α-cristobalite SiO2(101) with 4.9 single silanols per nm², reaction O-Ni(dmamp)* + H2O → O-Ni(OH)* + Hdmamp (co-reactant's ligand exchange; following O-H* + Ni(dmamp)2 → O-Ni(dmamp)* + Hdmamp; the grafted Ni is bonded to one O and one OH of the surface; dmamp = 1-dimethylamino-2-methyl-2-propoxo), 1.63 nm² cell; transition-state theory on RPBE//r2SCAN+rVV10 (remark: r2SCAN+rVV10 missed its lab check on barriers; a lower path may exist; a spin crossing wasn't calculated; the products lie above the transition state; the reference surface isn't in its lowest form; the reference surface relaxed to a lower form); log k (base 10, s⁻¹) referenced to the adsorbed state, T = 100 °C 7.9; log k (base 10, s⁻¹) referenced to the adsorbed state, T = 200 °C 8.9; log k (base 10, s⁻¹) referenced to the adsorbed state, T = 300 °C 9.6; log k (base 10, s⁻¹) referenced to the adsorbed state, T = 400 °C 10.1